{"compound": "Y2Sc4O9", "space_group": "Cm", "system": "Ti substituting for Sc (site 3 of 4), 1 in 8", "method": "r²SCAN+rVV10", "net spin magnetic moment per cell [μ_B]": 1, "maximum local spin moment [μ_B]": 0.673}
{"compound": "Al₉NiPt₅", "space_group": "R3", "method": "GAM", "calculated band gap [eV]": 0.0}
{"compound": "Pt₂Ge", "space_group": "P31m", "system": "Be substituting for Ge (site 1 of 2), 1/9 substitution", "method": "r2SCAN", "density of states within about 0.4 eV of the Fermi energy [states/eV per atom]": 0.312}
{"compound": "(010)-oriented PbCdOCl₂ surface", "space_group": "P2₁/c", "system": "slab thickness = 6.0 Å", "method": "PBEsol", "calculated band gap [eV]": 3.4}
{"compound": "Mo₂O₃", "space_group": "R3̄c", "method": "PBEsol", "calculated band gap [eV]": 0.0}
{"compound": "Zr6RuTe2", "space_group": "P-62m", "method": "PET-OMat-S (machine-learned potential)", "C44 [GPa]": 54.08, "Poisson's ratio (Voigt–Reuss–Hill average)": 0.338, "longitudinal wave speed c_L in a polycrystal [km s⁻¹]": 4.486, "polycrystalline shear wave velocity [km s⁻¹]": 2.222, "θ_D from the mean sound velocity [K]": 265.7}
{"compound": "Cd₂SnBr₆", "space_group": "C2/m", "system": "isolated sheet, 2 layers thick", "method": "r²SCAN+D3(BJ)", "calculated smallest direct gap [eV]": 2.951}
{"compound": "MgAl2Se4", "space_group": "P-42m", "system": "As substituting for Se, 1 in 16", "method": "HSE06", "substitution energy E_sub [eV]": 2.0}
{"compound": "Ga₇As₃Sb₄", "space_group": "Cm", "system": "Pb substituting for Ga (site 5 of 7), 1/21 substitution", "method": "HSE06", "calculated HOMO-LUMO energy gap ΔE_HL [eV]": 0.000}
{"compound": "MgCu₂SiSTe₃", "space_group": "Cm", "method": "r2SCAN", "bulk modulus [GPa]": 58}
{"compound": "MoNiAs", "space_group": "P-62m", "system": "Pb substituting for As (3-fold site), 1 in 9", "method": "PET-MAD-S 1.6 (machine-learned potential)", "substitution energy E_sub [eV]": 2.9}
{"compound": "C15b MgLaNi₄", "system": "Zn substituting for Mg, 1/4 substitution", "method": "SCAN", "density of states within about 0.4 eV of the Fermi energy [states/eV per atom]": 0.785}